DFT results

formula & system & experiment & theory & electron affinity [eV] \\
\hline
wurtzite CuI & (10$\bar{1}$0) facet, 3.7 Å thick film & CuI (F-43m): electron affinity 3 eV & PBE+D3 & 2.19 \\